crystal	space group	case	theory	remark	result
LaGdO2S	P3m1, No. 156	uniaxial [11-20] strain of +3%, laterally clamped	GGA-PBE	-	maximum local spin moment 6.774 μ_B; strain energy 7.890 meV atom⁻¹; uniaxial tensile stress (negative in compression) 4.620 GPa
2H-WSe2	P6_3/mmc, No. 194	(0001)-plane biaxial strain: +2.4%	PET-OMAD-S+D3(BJ) (machine-learned potential)	-	strain energy 16.76 meV atom⁻¹; avg. in-plane stress (+ = tension) 5.703 GPa
Ge2Bi2Se5	Cm, No. 8	-	LDA	-	average volume per atom 26.0 Å3/atom
La2PtSiO6	R-3, No. 148	-	GGA-PBEsol	-	formation energy from the elements -2.50 eV atom⁻¹
cadmium mercury sulfide (Cd3HgS4)	P-43m, No. 215	at the lattice parameters of Cd3HgSe4	RPBE+D3	-	calculated minimum direct band gap 0.541 eV
indium gallium zinc oxide (InGaZnO4)	R3m, No. 160	(0001)-plane biaxial strain: +1.5%	PBE+D3(BJ)	doubtful	orientationally averaged effective hole mass (harmonic average) 0.961 m_0
V-Ni-Pb compound VNi2Pb	Fm-3m, No. 225	-	GGA-PBE	-	density of states within about 0.2 eV of the Fermi energy 1.453 states/eV per atom; ⟨v_F⟩ 1.718 10⁵ m/s; spin polarization near the Fermi level 44.66 %; maximum local spin moment 1.349 μ_B
CdZnSeTe	P3m1, No. 156	+1.6% axial strain in the [11-20] direction	PBE+D3	-	lowest Γ-point phonon frequency excluding acoustic modes (imaginary reported as negative) -55.27 1/cm